Calculated properties

- boron-doped amorphous silica (4 B per 15 Si, Si30B8O72 supercell), reaction Si-O + HF → Si-F + H-O of one molecule with one Si-O bond, one representative site, d(Si–O) = 1.63 Å, ∠Si–O–Si = 124°, attacked Si bound to 4 O, leaving O to 2 Si: r2SCAN+rVV10 (remark: this method missed its lab check on reaction energies; the glass is a bond-switching model) reaction energy ΔE referenced to the isolated molecule and the bare glass, negative if favorable -0.14 eV
- amorphous 4:2:3 indium-gallium-zinc oxide, Ga atom (bonded to 4 O; 3.93 Å from the defect) at an O vacancy holding one H (charge -1; as H on metal; the missing O was bonded to 3 In and 1 Zn; nearest metals In at 2.2 Å, In at 2.2 Å, Zn at 2.3 Å, In at 2.3 Å and Ga at 3.2 Å): r²SCAN (remark: not checked against measurements; a learned potential made the glass; it may ionize in a larger cell; metals trap two of the electrons, and in HSE06 such forms are almost never as stable as charge +1; without the cell's charged background, about 0.2 eV higher per unit of positive charge; with the core hole its sign may differ) initial-state contribution to the Ga 1s binding energy shift from the average over Ga atoms in the defect-free film 0.28 eV, initial-state Ga 1s core-level binding energy shift relative to the same atom in the defect-free structure 0.02 eV